Computed values

1. gas-phase dissociative ionization e⁻ + NbO(OH)(OiPr)2 → NbO(OiPr)2 + OH⁺ + 2 e⁻: PBE0-D3(BJ)//ωB97X-D3(BJ) (remark: not checked against measurements) thermochemical threshold energy at 0 K 17.96 eV
2. gas-phase dissociative electron attachment e⁻ + Ti(CH2Ph)Cl3 → TiCl3 + CH2Ph⁻: PBE0-D3(BJ)//ωB97X-D3(BJ) (remark: not checked against measurements) thermochemical threshold energy at 0 K 0.97 eV
3. gas-phase dissociative electron attachment e⁻ + Ti(OMe)4(NHMe2) → Ti(OMe)4⁻ + HNMe2: B2GP-PLYP-D3(BJ)//ωB97X-D3(BJ) (remark: not checked against measurements) thermochemical threshold energy at 0 K 0.48 eV
4. the gas-phase ion-pair formation e⁻ + TiCl3(dmp) → TiCl3⁻ + dmp⁺ (rearranged) + e⁻, dmp: 3-dimethylaminopropyl: PBE0-D3(BJ)//ωB97X-D3(BJ) (remark: not checked against measurements) thermochemical threshold energy at 0 K 5.67 eV